First-principles data

optB88-vdW on rev-vdW-DF2 geometries predicts that an ordered monolayer of the phosphonic acid C2H7O3P (R-PO(OH)2 → RPO3H* + ½ H2, R = ethyl) on pristine (111) facet of Ni (3.21 molecules per nm², 1 per cell) (remark: not checked against measurements; uncertain by about 0.2 μB) has a change in the ferromagnetic slab's spin magnetic moment on monolayer formation of 0.1 μB per molecule. BEEF-vdW on rev-vdW-DF2 geometries gives an ordered monolayer of the amine C10H6F17N (R-NH2 → RNH2*, R = 1H,1H,2H,2H-perfluorodecyl) on bare Co(0001) (2.72 molecules per nm², 1 per cell) (remark: not checked against measurements; uncertain by about 0.2 μB) a change in the ferromagnetic slab's spin magnetic moment on monolayer formation of -0.2 μB per molecule.